First-principles data

With r2SCAN, we obtain for Ge in the Si(001) surface at a strain of −4% and H chemical potential Δμ = −0.148 eV a surface energy of 0.428 J/m², a clearing potential of -1.03 eV, a distance to a phase boundary of 0.042 eV and a segregation energy of -0.0281 eV.

With r2SCAN, we obtain for Ge in the Si(001) surface at a strain of +4% and Sb chemical potential Δμ = −0.1 eV a surface energy of 0.374 J/m², a clearing potential of -1.15 eV, a mean surface stress of 0.242 N/m and a distance to a phase boundary of 0.97 eV.